Calculated properties

formula & space group & case & theory & remark & result \\
\hline
Nb$_2$S$_3$Se$_2$Sn$_2$Te$_3$ & Cm & - & r2SCAN+rVV10 & - & mean distance from S to its nearest neighbour 2.386 Å; mean distance from Te to its nearest neighbour 2.803 Å \\
RhAuIn4 & - & (101) film, about 7 Å thick ({111} on the underlying cubic axes) & PBEsol & - & lattice constant a 4.497 Å; lattice constant b 7.901 Å; mean distance to the nearest neighbour 2.711 Å; height between the outermost atoms 5.643 Å \\
In$_2$PdRh$_3$Y$_2$ & P3m1 & neutral Pd interstitial, 32-atom cell & r2SCAN+rVV10 & - & density of states within about 0.4 eV of the Fermi level 0.533 states/eV per atom \\
B$_4$Sc & P4/mbm & - & OFR2 & - & density of states within about 0.4 eV of the Fermi level 0.135 states/eV per atom \\
AuNbTi & P4/nmm & - & PBEsol & - & volume 16.8 Å³/atom \\
(001) Ir$_2$Rh surface & Immm & 8.1 Å film & HSE06 & - & calculated band gap 0.00 eV \\
Au$_2$Lu$_2$Sn & P4$_2$/mnm & - & r2SCAN & - & formation energy -0.88 eV/atom \\
Sr2Pt2Al3 & C2/m & (001) surface, 6.5 Å film & HSE06 & - & calculated band gap 0.00 eV \\
(001) Cs$_2$MnSnTe$_4$ surface & Fddd & 6.3 Å film & HSE06 & - & electron affinity 2.86 eV \\
AlCoTiV & - & (110)-cut slab, about 8 Å thick & BEEF-vdW & - & largest spin moment on one atom 2.120 μB \\
Hf3N2O3 & Cm & Se substituting for N (site 1 of 4), 1 in 8 & PBEsol & - & net spin moment of the cell 1 μB; largest spin moment on one atom 0.119 μB \\
Mg$_3$Y$_2$ & P4/mmm & neutral Mg vacancy (site 3 of 4), 40-atom cell, Y-rich & HSE06 & doubtful: it includes the strain energy of another functional's geometry & formation energy 1.08 eV \\
(110) CTaZr surface & C2/m & 6.1 Å film & r2SCAN & - & density of states within about 0.2 eV of the Fermi level 0.865 states/eV per atom \\
PtTeY$_2$ & - & (11-20)-cut slab, about 10 Å thick (on the ordered crystal's own axes), with Sn for the outermost Pt & HSEsol+SOC & - & calculated band gap 0.00 eV \\
Rb2AgVSe4 & Fddd & (100) surface, 4.4 Å film & HSE06 & - & calculated band gap 1.25 eV \\
(101) AlPd$_3$ surface & I4/mcm & 6.7 Å film & r2SCAN+SOC & - & work function 4.83 eV \\